Calculated properties

RuTi (space group Pm-3m), vacancy-assisted Pd migration, on Ru's site, paired with a vacancy of Ru
functional: PBEsol on r2SCAN geometries
remark: not checked against measurements; an upper bound; activation energies built on it missed their lab check
activation energy for migration in three dimensions: 4.04 eV
maximum saddle-point energy of the dopant-moving jumps, with the lowest dopant–vacancy pair as zero: 3.67 eV